Compound	System	Theory	Remark	Quadrupole coupling C_Q of ¹⁷O [MHz]
amorphous In-Ga-Zn-O (In:Ga:Zn = 2:2:1)	O atom (bonded to 2 In and 1 Ga at 1.92 to 2.18 Å), defect-free, quenched sample 3	r²SCAN with semicore states	such values missed their lab check; a learned potential made the glass	4.48